Simulation summary

## olivine-type SnMg₂S₄
HSE06 results
calculated least direct gap: 3.24 eV
calculated band gap with spin-orbit coupling: 3.22 eV
calculated least direct gap with spin-orbit coupling: 3.22 eV
lab value: band gap = 2.05 eV (orthorhombic, approximate)

## Er₂Ba₃O₅Cl₂ (space group I4/mmm, tetragonal)
GW (G0W0 from r2SCAN) results
remark: 4f levels left out
calculated least direct gap: 5.93 eV
quasiparticle weight at valence top: 0.76
quasiparticle weight at conduction bottom: 0.85

## Bi₂Ca₄O₉ (space group P2₁/c, monoclinic)
r2SCAN results
calculated least direct gap: 1.65 eV
calculated band gap with spin-orbit coupling: 1.61 eV

## MgPb₂TeO₈ (space group Cmmm, orthorhombic)
HSE06 results
calculated least direct gap: 1.47 eV
calculated band gap with spin-orbit coupling: 1.50 eV
calculated least direct gap with spin-orbit coupling: 1.50 eV

## Cu₄KRbP₂ (space group I4̄m2, tetragonal)
HSE06 results
calculated least direct gap: 1.45 eV
calculated band gap with spin-orbit coupling: 1.43 eV

## AgRb₂Cs₃Cl₆ (space group C2/m, monoclinic)
r2SCAN+rVV10 results
calculated least direct gap: 3.63 eV

## SbSiSe₃ (space group R3̄, rhombohedral)
HSE06 results
calculated least direct gap: 0.98 eV
calculated band gap with spin-orbit coupling: 0.89 eV
calculated least direct gap with spin-orbit coupling: 0.89 eV

## SF₇B (space group Pnma, orthorhombic)
HSE06 results
calculated least direct gap: 7.60 eV
calculated band gap with spin-orbit coupling: 7.58 eV

## Sn₂PtFeNb₂ (space group I4̄2d, tetragonal)
r2SCAN results
calculated least direct gap: 0.82 eV
calculated band gap with spin-orbit coupling: 0.68 eV

## ReNaKH₉ (space group Pnma, orthorhombic)
r2SCAN results
calculated least direct gap: 5.94 eV
calculated band gap with spin-orbit coupling: 5.69 eV

## K4Mg3H10 (space group I4/mmm)
HSE06 results
calculated least direct gap: 4.80 eV
calculated band gap with spin-orbit coupling: 4.12 eV

## MgRb₂CsF₅ (space group Immm, orthorhombic)
HSE06 results
calculated least direct gap: 7.85 eV
calculated band gap with spin-orbit coupling: 7.84 eV